Computed values

SrCa$_4$Zn$_5$ (space group P4/mmm) by r²SCAN => permittivity at 633 nm (ε1) -2.6, permittivity at 633 nm (ε2) 9.8
Sc4Cu3Zn (space group Pmmm) by r²SCAN => permittivity at 633 nm (ε1) -1.3, permittivity at 633 nm (ε2) 8.7